crystal & symmetry & theory & result \\
\hline
trigonal CsCdIrBr6 & P312 & r²SCAN+rVV10 & NN Ir–Br separation 2.49 Å; NN Cd–Br separation 2.76 Å; NN Cs–Br separation 3.56 Å \\
tetragonal MgTi2In3 & P4/mmm & DFT-r2SCAN & NN Ti–In separation 2.99 Å; nearest-neighbour spacing d(Mg–Mg) 3.04 Å \\
tetragonal La15Mg4In & P4/mmm & DFT-r2SCAN & NN La–In separation 3.58 Å; nearest-neighbour spacing d(La–La) 3.58 Å; NN La–Mg separation 3.62 Å \\
orthorhombic Dy2Co3Ga9 & Cmcm & DFT-r2SCAN & NN Co–Ga separation 2.48 Å; NN Dy–Ga separation 2.95 Å \\
monoclinic CaY5Sb6 & C2/m & r²SCAN+rVV10 & NN Y–Sb separation 3.07 Å; NN Ca–Sb separation 3.14 Å \\
LiPd7 & Fm-3m & DFT-r2SCAN & NN Li–Pd separation 2.74 Å; nearest-neighbour spacing d(Pd–Pd) 2.74 Å \\
monoclinic CaLuAuTe3 & P21/m & r²SCAN+rVV10 & NN Au–Te separation 2.75 Å; NN Lu–Te separation 2.99 Å; NN Ca–Te separation 3.20 Å \\
orthorhombic vanadium(IV) fluoride & Pnnm & r²SCAN+U+rVV10 & NN V–F separation 1.71 Å \\
orthorhombic YNiPt & Imma & DFT-r2SCAN & nearest-neighbour spacing d(Ni–Ni) 2.55 Å; NN Ni–Pt separation 2.61 Å; NN Y–Ni separation 2.98 Å \\
triclinic lithium gadolinium double tungstate & P-1 & DFT-r2SCAN & NN W–O separation 1.75 Å; NN Li–O separation 1.91 Å; NN Gd–O separation 2.35 Å \\
monoclinic Ba8RhPd2In & P2/m & DFT-r2SCAN & NN Ba–Rh separation 3.04 Å; NN Ba–Pd separation 3.20 Å; NN Ba–In separation 3.46 Å \\
hexagonal Ba3Ga5 & P63/mmc & DFT-r2SCAN & nearest-neighbour spacing d(Ga–Ga) 2.60 Å; NN Ba–Ga separation 3.41 Å \\